{"compound": "MgCdNb2S7", "space_group": "C2", "method": "PET-OMat-S (machine-learned potential)", "remark": "doubtful: the cell and its end members may not have kept one structure", "mixing enthalpy with respect to C2/m Mg₂Nb₂S₇ and C2/m Cd₂Nb₂S₇ [meV/atom]": 7.036}